[DFT (PBEsol)] CsHSe3 in P2_1, monoclinic: hole effective mass (harmonic mean over directions) = 2.105 m0, modulus of rigidity (Hill average) = 4.69 GPa, Young's modulus (Voigt–Reuss–Hill average) = 12.17 GPa, isotropic Poisson ratio (VRH) = 0.298, longitudinal wave velocity of the polycrystalline aggregate = 1.991 km/s
[DFT (PBEsol)] ordered Mg0.75Zn0.25Se in Amm2, orthorhombic: hole effective mass (harmonic mean over directions) = 0.398 m0
[r²SCAN+D3(BJ)] GaIn3Se2S2 in R3m, rhombohedral: hole effective mass (harmonic mean over directions) = 0.323 m0
[r2SCAN meta-GGA] K2TeCl4 in I4/mmm: hole effective mass (harmonic mean over directions) = 2.838 m0
[DFT (PBEsol)] ordered Cd0.25Mg0.75O in R3m, rhombohedral: hole effective mass (harmonic mean over directions) = 1.090 m0
[DFT (PBEsol)] MgAs2O6 in P-31m, trigonal (remark: doubtful): hole effective mass (harmonic mean over directions) = 3.228 m0
[r2SCAN meta-GGA] Sr2Li3NaO4 in Cm, monoclinic (remark: doubtful): hole effective mass (harmonic mean over directions) = 1.748 m0
[r2SCAN meta-GGA] NaCP in Cc, monoclinic (remark: doubtful): hole effective mass (harmonic mean over directions) = 3.078 m0
[r²SCAN+D3(BJ)+SOC] InScTe3 in P2_1/m, monoclinic: hole effective mass (harmonic mean over directions) = 0.340 m0
[r2SCAN meta-GGA] GaTlK2Se6 in Cm, monoclinic: hole effective mass (harmonic mean over directions) = 0.408 m0, max. Γ phonon freq. (computed cell) = 214.6 cm^-1
[DFT (PBEsol)] AgLa3O6 in P2/m, monoclinic: hole effective mass (harmonic mean over directions) = 2.163 m0, modulus of rigidity (Hill average) = 45.69 GPa, Young's modulus (Voigt–Reuss–Hill average) = 121.8 GPa, isotropic Poisson ratio (VRH) = 0.332, longitudinal wave velocity of the polycrystalline aggregate = 5.161 km/s
[DFT (PBEsol)] ordered Al1.5Ga0.5Se3 in Cm, monoclinic: hole effective mass (harmonic mean over directions) = 0.471 m0, modulus of rigidity (Hill average) = 15.02 GPa, Young's modulus (Voigt–Reuss–Hill average) = 37.68 GPa, max. Γ phonon freq. (computed cell) = 440.8 cm^-1, mixing enthalpy with respect to I41md Ga2Se3 and I41md Al2Se3 = 1.367 meV per atom, isotropic Poisson ratio (VRH) = 0.255
[WC] ordered In0.5Ga0.5S in C2/c, monoclinic: hole effective mass (harmonic mean over directions) = 0.464 m0
[DFT-LDA] AlGa4InN6 in P3m1, trigonal: hole effective mass (harmonic mean over directions) = 0.607 m0
[MS-B86bl] ScBi3S3Te3 in Pm, monoclinic: hole effective mass (harmonic mean over directions) = 0.277 m0
[DFT (PBEsol)] CdLiCl3 in Pm-3m, cubic (remark: doubtful): hole effective mass (harmonic mean over directions) = 0.527 m0